DFT results

4H-SiC (space group P63mc), Al on Si's site next to F on C's site, 4H polytype, charge +1, spin 1/2, on the hexagonal site of Si and the quasi-cubic site of C, about Cs symmetry, nucleus: Si with 4 C at 1.88 to 1.92 Å, 2.91 Å from the atom with the most spin, mean of 2 alike | HSE06 hybrid DFT (remark: this charge is never the stable one; the isotropic part lacks core polarization) | isotropic part of the ²⁹Si hyperfine tensor: -18.9 MHz | ²⁹Si anisotropic HFCC A$_{aniso}$ (A∥ = A$_{iso}$ + 2A_aniso): -0.86 MHz
diamond cubic Si (space group Fd-3m), In on Si's site next to Se on Si's site, charge 0, spin 1/2, about C3v symmetry, nucleus: Si with 3 Si at 2.34 Å and 1 Se at 2.48 Å, with the most spin, mean of 3 alike | HSE06 hybrid DFT (remark: probably depends on the cell's size; the isotropic part lacks core polarization) | isotropic part of the ²⁹Si hyperfine tensor: -31.2 MHz | ²⁹Si anisotropic HFCC A$_{aniso}$ (A∥ = A$_{iso}$ + 2A_aniso): -12.9 MHz